Computed values

Mo3Co (P4/mmm) | PET-OMat-S (machine-learned potential) | lowest optical phonon frequency at Γ (imaginary shown as negative) 92.87 1/cm
monoclinic O2Zr | DFT-PBEsol | lowest optical phonon frequency at Γ (imaginary shown as negative) 106.2 1/cm
BaO2Sn (R3m, rhombohedral) | SevenNet-0 (machine-learned potential) | lowest optical phonon frequency at Γ (imaginary shown as negative) 72.85 1/cm
2H-CuAlO2 (P63/mmc) | PET-OMat-S (machine-learned potential) | lowest optical phonon frequency at Γ (imaginary shown as negative) 67.29 1/cm